Computed values

Crystal & Space group & Method & Result \\
\hline
Cr2Fe3B4 & Immm & DFT-r2SCAN & heat of formation -0.2 eV atom⁻¹ \\
Zn₆SiO₈ & Cm & DFT-r2SCAN & electron effective mass 0.29 mₑ \\
Rb₃Au₃Sb₂ & R3̄m & DFT-r2SCAN & electronic contribution to the dielectric constant 8.06 \\
CaPbBr₄ & P2₁/c & r2SCAN with spin-orbit coupling & valence-band-edge spin splitting calculated with r²SCAN 0.000 meV; valence-band-edge Rashba constant calculated with r²SCAN 0.00 eV Å; CBM spin splitting (r2SCAN) 0.000 meV; r2SCAN Rashba coefficient αR at the CBM 0.00 eV Å; valley splitting at the valence band maximum (r2SCAN) 0.000 meV \\
NaLaTi₂O₆ & R3 & rev-vdW-DF2 & total magnetic moment per atom 0.0 Bohr magnetons per atom \\
PdTeSe & P3̄m1 & r2SCAN+rVV10 & width of the spectral range with hyperbolic behavior 0.00 eV; C* (CIE L*C*h) 2; CIELAB lightness 90; colour coordinate a* -1; b* color value (+ yellow, − blue) 2; minimum plasma energy over polarizations 4.82 eV \\
Ba₃BiBr₃ & Pm3̄m & DFT-HSE06 & computed bandgap 1.5 eV \\
BaCo₂Ga₆Al₃ & P6/mmm & phonons alone in PBEsol, at 300 K & 300 K mean free path of conduction electrons 19.2 nm \\
AgYS₂ & R3̄m & DFT-r2SCAN & heat of formation -1.5 eV atom⁻¹ \\
alpha-V₂O₅ & - & DD-r2SCANH & lowest direct band-to-band transition energy minus band gap in DD-r2SCANH 0.35 eV \\
LiCu2Br3 & Imm2 & DFT-r2SCAN & Fröhlich electron–LO-phonon coupling constant α for the conduction band 1.04; Fröhlich polaron binding energy for electrons 27.8 meV; hole Fröhlich coupling constant α 2.47; Fröhlich polaron binding energy for holes 67.7 meV; mode-averaged longitudinal polar-optical phonon energy 26 meV; high-frequency relative permittivity used in polaron modelling 3.97 \\
LiMgI₃ & R3 & DFT (LDA) & absorption length at 30.4 nm (TDDFT) 666.5 nm; absorption length at 58.4 nm (TDDFT) 30.8 nm; TD-DFT reflectivity R at λ = 30.4 nm 0.03 %; TD-DFT reflectivity R at λ = 58.4 nm 3.1 %; attenuation length at λ = 30.4 nm normalized to its value at λ = 58.4 nm 21.7 \\